Computed values

extra O atom at an interstitial site near the amorphous HfO2/amorphous In2O3 interface, 1.1 Å into the amorphous In2O3 from interface 2, bonded to 2 In + 1 O at charge +2, bonded to 1 Hf + 3 In at charge -2, Fermi level at the VBM of amorphous In2O3, against O2 molecules by r2SCAN (remark: one site in one model; includes a wider rearrangement of the stack; the defect moves or rebonds away from this site; not converged with the cell's size; its depth differs with its charge; not checked against measurements) → formation energy (q = +2) -0.82 eV
cubic Y2O3, Hf_Y-Zr_Y, net charge +1, electron spin 1/2, host Y sites with 6 bonds to O averaging 2.28 Å and 6 averaging 2.28 Å, symmetry close to C1 by DD-PBE0 on HSE06 geometries → combined contribution of all hafnium atoms to the net spin magnetisation 0.01 electrons, combined contribution of all oxygen atoms to the net spin magnetisation 0.39 electrons, combined contribution of all yttrium atoms to the net spin magnetisation 0.30 electrons, combined contribution of all zirconium atoms to the net spin magnetisation 0.30 electrons
Zn_i in amorphous MgSiO3, charge state 0, ground-state site in each structural model, averaged over models by DD-PBE0 on r2SCAN geometries (remark: not checked against measurements; a learned potential made the glass) → dissolution energy with respect to a free Zn atom 0.10 eV
chlorinated α-Al2O3(0001) with 5.1 terminal Cl and 5.1 bridging OH per nm², reaction O-H* + SiCl4 → O-SiCl3* + HCl (first ligand exchange), simulation cell of area 1.37 nm² by transition-state theory on HSE06-D3(BJ)//r2SCAN+rVV10 (remark: r2SCAN+rVV10 missed its lab check on barriers) → log10 of the gas-surface reaction rate per available site (s⁻¹) at a reactant partial pressure of 1 Torr and 100 °C -36.5, log10 of the gas-surface reaction rate per available site (s⁻¹) at a reactant partial pressure of 1 Torr and 200 °C -28.7, log10 of the gas-surface reaction rate per available site (s⁻¹) at a reactant partial pressure of 1 Torr and 300 °C -23.6, log10 of the gas-surface reaction rate per available site (s⁻¹) at a reactant partial pressure of 1 Torr and 400 °C -20.0, log10 of the rate constant (s⁻¹) for reaction from the adsorbed state at 100 °C -29.4, log10 of the rate constant (s⁻¹) for reaction from the adsorbed state at 200 °C -20.9
wurtzite AlN, N_i-N_i, charge +1, spin 1/2, about C1 symmetry, nucleus: N with 2 N at 1.34 to 1.40 Å and 2 Al at 1.81 to 2.28 Å, part of the defect and with the most spin by HSE06 → net p-electron spin within the atom's projector augmented-wave sphere 0.306 electrons
upward diffusion of subsurface hydrogen at the Si/Ti-terminated (210) facet of TiSi, axes b < c < a, 1.0 H atoms/nm², from its most stable site up to 2.15 Å deep to that on the surface, no tunneling by r2SCAN+rVV10 + harmonic transition-state theory on rescaled rev-vdW-DF2 geometries and vibrations (remark: not checked against measurements) → common logarithm of the first-order rate constant (s⁻¹) at 200 °C 8.3, common logarithm of the first-order rate constant (s⁻¹) at 300 °C 9.2, common logarithm of the first-order rate constant (s⁻¹) at 400 °C 9.8
O vacancy with added NH near the interface of SiO2 on Si(001) (model 2), 1.4 Å deep in a-SiO2, measured from interface 1 by r2SCAN (remark: one site in one model; this method missed its lab check) → d(N-H), q = 0 1.019 Å, harmonic N-H bond-stretching frequency, q = 0 3453 cm-1, anharmonic N-H stretch vibration wavenumber, q = 0 3303 cm-1, harmonic vibrational frequency of the N-D stretch, charge 0 2523 cm-1, ν_anh(N-D), charge 0 2442 cm-1
(101) surface of α-cristobalite SiO2 with 4.9 Q³ silanols/nm², band of the bend of OH bonded to Si and Y (one mode per cell) at the reacting site before the step Y-O-H* + HfCl4 → Y-O-HfCl3* + HCl (earlier: YCp3 binds at O-H and loses Cp as CpH, then H2O replaces the grafted group's Cp with OH, releasing CpH (twice)), simulation cell of 1.6 nm² by rev-vdW-DF2 (remark: not checked against measurements; one OH had gained or lost an atom beforehand, which the equation doesn't show) → IR intensity per cell from the dynamic dipole normal to the surface 45 km/mol
ligand redistribution RuF5(g) + BCl3(g) → RuClF4(g) + BCl2F(g) by PBE0-D3(BJ)//ωB97X-D3(BJ) (remark: not checked against measurements) → heat of reaction ΔH at 298 K -121.4 kJ/mol
cubic Sc2O3 in Ia-3, #206, Ce_Sc defect, Wyckoff 8a site, 6-fold coordinated by O, mean neighbour distance 2.12 Å by DD-RSH-CAM (remark: not checked against measurements) → ZPL for capture of a valence-band hole (initial charge state 0) 4.24 eV, Franck–Condon relaxation energy on hole trapping by the 0 charge state 1.33 eV, average vibrational quantum for hole capture by a center of charge 0 73 meV, Huang–Rhys factor (lower bound) for hole capture in the 0 charge state 18.2, classical energy barrier for hole capture by multiphonon emission at charge 0 1.60 eV, PL band maximum ħω_max for radiative capture of a VBM hole in charge state 0 2.91 eV
hydroxylated beta-Ga2O3 (010) surface with 5.8 terminal and 5.8 bridging OH groups per square nanometre, reaction O-GaEt2* + H2O2 → O-GaEt(OEt)* + H2O (oxidant's insertion; following O-H* + GaEt3 → O-GaEt2* + C2H6; the grafted Ga is bonded to one O and one OH of the surface), surface supercell of 1.37 nm² by r2SCAN+rVV10 → change in zero-point energy on adsorption, before reaction 0.09 eV, ΔZPE of reaction (separated reactants → separated products) 0.02 eV
amorphous In-Zn oxide (In:Zn = 1:5), Zn atom (neighbours O at 1.94, 1.95, 1.99 and 2.04 Å; nearest metal Zn at 2.76 Å; 2.49 Å from the defect) at interstitial H (charge +1; as a hydroxyl; nearest metals Zn at 2.2 Å, Zn at 2.4 Å, Zn at 2.5 Å, Zn at 2.6 Å and Zn at 3.0 Å) by LAK ΔSCF on r2SCAN geometries (remark: not checked against measurements; a learned potential made the glass; includes a lasting rearrangement of the glass; without the cell's charged background, about 0.2 eV higher per unit of positive charge) → Zn 2p core-level binding energy shift relative to the Zn average in the defect-free film 0.30 eV